Simulation summary

Crystal; Symmetry; Case; Theory; Remark; Result
amorphous In-Ga-Zn-O (In:Ga:Zn = 4:1:1); -; 48 In atoms, no defects, quench #7; DFT-r2SCAN; "not checked against measurements; a learned potential made the glass"; "mean initial-state In 1s binding-energy shift (of the 6 bonded to 4 O, relative to the mean of all) 0.12 eV; mean initial-state In 1s binding-energy shift (of the 15 bonded to 5 O, relative to the mean of all) 0.04 eV; mean initial-state In 1s binding-energy shift (of the 26 bonded to 6 O, relative to the mean of all) -0.05 eV"
monoclinic HfO2; P21/c; F on O's site next to Mg on Hf's site, charge 0, spin 1/2, on the O site with 3 Hf at a mean 2.08 Å, about C1 symmetry, nucleus: O with 2 Hf at 2.00 to 2.01 Å and 1 Mg at 2.13 Å, 2.72 Å from the atom with the most spin; DFT-HSE06; this charge is never the stable one; "isotropic ¹⁷O hyperfine coupling a -5.99 MHz; axial ¹⁷O hyperfine coupling b (A∥ = a + 2b) -6.30 MHz; quadrupole coupling eQVzz/h of ¹⁷O 1.10 MHz; field-gradient asymmetry η 0.41; net spin on the atom (in its Voronoi cell) 0.035 electrons; net s spin on the atom (in its PAW sphere) 0.001 electrons"
cubic Cu; #225; brittle cleavage along a (111) sheet of Ag solutes occupying Cu lattice sites, Γ_Ag = 18.09 nm⁻² (1 per primitive 2D cell), cell charge q = 0, cleaved between atomic planes spaced by 2.06 Å; DFT-r2SCAN; -; traction (at a rigid opening of 2.2 Å) 2.59 GPa
wurtzite AlN(0001) thin-film capacitor with its top and bottom Pt(111) electrodes shorted together; -; 8 cation planes thick, fcc Pt strained to fit the film, abrupt single-domain model, with 1 N removed and 1 O added for each outermost cation at its top interface; PBEsol on r²SCAN+rVV10 geometries; "not checked against measurements; an electrode reconstructed"; "difference between the polarities in the two interfaces' mean electron barrier (polarized up minus down) -0.96 eV; energy difference between the polarities (polarized up minus down) 1.04 J/m²"
hexagonal Ru; #194; adsorbed S* on the (0001) facet, unreconstructed vicinal (01-19) surface, close-packed A-type step (square microfacet), alternating A and B steps, average terrace width 10.5 Å, one S per 8.1 Å of step length, S in an fcc hollow site at the step, bound to 1 step-edge and 2 terrace Ru atoms; DFT-PBEsol; "not checked against measurements; on a coarse k-mesh; may be a saddle"; energy above its best site at the step 0.53 eV
gas-phase ligand-exchange reaction WH3F3 + SiH4 → WH4F2 + SiH3F; -; -; ωB97M-V//ωB97X-D3(BJ); not checked against measurements; "reaction enthalpy at 298 K -0.5 kJ/mol; Gibbs energy of reaction at 100 °C and 1 bar -2.8 kJ/mol; Gibbs energy of reaction at 200 °C and 1 bar -3.4 kJ/mol; Gibbs energy of reaction at 300 °C and 1 bar -3.9 kJ/mol; Gibbs energy of reaction at 400 °C and 1 bar -4.3 kJ/mol"
bond-breaking step CH3C(C)NCCH2* → CH3CC* + CH2CN* on η2-CuAl(001) (b < c < a) terminated in Al/Cu; -; -; RPBE//rev-vdW-DF2; not checked against measurements; reaction energy (each species adsorbed separately) -0.38 eV
amorphous In-Ga-Zn oxide (In:Ga:Zn = 3:1:2); -; "O atom (neighbours Ga at 1.86 Å (which has 4 O), Ga at 1.89 Å (4 O), Ga at 1.98 Å (3 O); 3.29 Å from the defect) at an O vacancy (charge 0; the missing O was bonded to 2 In, 1 Ga and 1 Zn; nearest metals In at 1.7 Å, Ga at 1.8 Å, In at 2.7 Å, Zn at 2.7 Å and Ga at 3.6 Å), 1 eV broadening, energy scale calibrated to ZnO's measured peak"; r²SCAN with half a core hole; "not checked against measurements; a learned potential made the glass"; "peak cross-section of the O K-edge absorption (1st of 2 peaks) 1.43 Mb; peak cross-section of the O K-edge absorption (2nd of 2 peaks) 0.99 Mb"
non-crystalline In-Zn oxide of metal composition In:Zn = 2:1; -; "O atom (bonded to 3 In; 3.79 Å from the defect) at interstitial H (charge -1; as H on metal; nearest metals Zn at 1.6 Å, Zn at 1.8 Å, Zn at 2.9 Å, In at 2.9 Å and In at 3.1 Å)"; LAK on r²SCAN geometries; "such values missed their lab check; a learned potential made the glass; usually not the lowest form at this charge"; quadrupole coupling C_Q of ¹⁷O 2.37 MHz
WCl5 adsorbed on Si(111), with one CH3 on each top Si atom; -; coverage 0.87 per nm², intact; r²SCAN+rVV10; the gap nearly closes, so it's sensitive to the cell and method; "shortest nonbonded distance from adsorbate Cl to surface H 2.95 Å; largest change in W-Cl bond length on adsorption 0.034 Å"
cubic O3Y2; #206; nearest-neighbor F_{O}–Hf_{Y} pair, charge -1, spin 1/2, on the Y site with 6 O at a mean 2.28 Å, about C1 symmetry, nucleus: Y with 5 O at 2.22 to 2.36 Å and 1 F at 2.32 Å, with the most spin; DD-PBE0 on HSE06 geometries; "hardly checked against measurements for such a metal; the orbital term is left out, and may be large; the isotropic part lacks core polarization"; "isotropic ⁸⁹Y hyperfine coupling a -53.7 MHz; axial ⁸⁹Y hyperfine coupling b (A∥ = a + 2b) -3.03 MHz"
β-Ga2O3; C2/m; Rh on Ga's site, on the Ga site with 6 O neighbours at a mean 2.00 Å, net spin 1 μB at charge +1 and 0 μB at charge 0; DFT-HSE06; such barriers missed their lab check, and real ones can be far lower; "classical capture barrier from the configuration-coordinate curves (electron capture at charge +1) 1.19 eV; Marcus capture barrier (electron capture at charge +1) 1.23 eV"
stibnite (S3Sb2); -; W_{Sb}, Wyckoff 4c, CN = 5 (S), d_avg = 2.70 Å; DD-RSH-CAM; "a charge may not be stable; unreliable, as a larger cell changes the relaxation energy greatly"; "relaxation energy (electron capture at charge +2) 0.28 eV; mean phonon energy (electron capture at charge +2) 32 meV"
cubic AlOs; #221; solute Mn atoms, Δμ_i ≤ 0 and vacancy E_f ≥ 0 as the only bounds on the rich limits, no limits from other compounds; RPBE on r²SCAN geometries; the same calculation in r2SCAN missed its lab check; "equilibrium activation energy of diffusion by Al vacancies, from its most stable site (Os-rich) 6.59 eV; equilibrium activation energy of diffusion by Al vacancies, from its most stable site (Al-rich) 8.57 eV"
paratellurite (O2Te); -; Ir_{Te}; DFT-r2SCAN; -; "Bader charge of the Ir atom (defect charge +2) 2.12 e; Bader charge of the Ir atom (defect charge +1) 1.93 e; Bader charge of the Ir atom (defect charge 0) 1.72 e; Bader charge of the Ir atom (defect charge -3) 0.69 e; Bader charge of the Ir atom (defect charge -5) 0.64 e"
short-circuited capacitor of tetragonal P4mm PbZr0.5Ti0.5O3(001) with Rh-terminated RhAl(001) electrodes; -; 17 cation planes thick, ending in (Zr,Ti)O2, ordered alloy, CsCl-type RhAl strained to fit the film, abrupt single-domain model, planes counted from the interface that the polarization points away from; r²SCAN+rVV10; "not checked against measurements; the electrode is strained by up to 5.2%"; "out-of-plane polar cation-anion offset in cation plane 7 0.31 Å; out-of-plane polar cation-anion offset in cation plane 8 0.41 Å; out-of-plane polar cation-anion offset in cation plane 9 0.31 Å; out-of-plane polar cation-anion offset in cation plane 10 0.41 Å; out-of-plane polar cation-anion offset in cation plane 11 0.31 Å; out-of-plane polar cation-anion offset in cation plane 12 0.41 Å"